DFT results

| Crystal | Space group | System | Theory | min. optical phonon freq. at Γ (imag. as negative) [cm-1] |
|---|---|---|---|---|
| Cu3Au-type TiPt3 | - | +1% uniaxial strain along [111] | PBEsol | 99.25 |
| Mg2NbPd3 | P4/mmm | -1% biaxial strain in the (100) plane | PBEsol | 86.45 |
| rhombohedral YGaH6 | R-3m | - | PET-OMat-S (machine-learned potential) | -53.17 |
| NaRuF6 | P312 | - | HSE06 | 73.10 |